DFT results

Task: estimate the SevenNet-0 (machine-learned potential) result for Cu₃MgCd₂P₄ (P4̄2m, no. 111) (remark: doubtful: the cell and its end members may not have kept one structure).
Answer: alloy formation enthalpy from the P4̄3m parent compounds Cu₃Cd₃P₄ and Cu₃Mg₃P₄ 3.082 meV per atom